Computed values

A vacancy of Ga next to interstitial H in zinc-blende GaP (F-43m) (charge -1, spin 1/2, about Cs symmetry, nucleus: P with 4 Ga at 2.36 to 2.38 Å, 3.82 Å from the atom with the most spin, mean of 2 alike) was studied in PBEsol on HSE06 geometries (remark: the isotropic part lacks core polarization; in a test radical the isotropic part was over 25% off the all-electron value), where its isotropic ³¹P hyperfine coupling a equals 34.9 MHz and its axial ³¹P hyperfine coupling b (A∥ = a + 2b) equals 17.0 MHz.
An In_P center in zinc blende indium phosphide (F-43m, cubic) (charge +2, spin 1, about C3v symmetry, nucleus: P with 4 In at 2.54 to 2.55 Å, 8.39 Å from the atom with the most spin, mean of 6 alike) was studied in hybrid DFT (HSE06) (remark: the ground state is unsure; the isotropic part lacks core polarization), where its isotropic ³¹P hyperfine coupling a equals 9.39 MHz and its axial ³¹P hyperfine coupling b (A∥ = a + 2b) equals 2.39 MHz.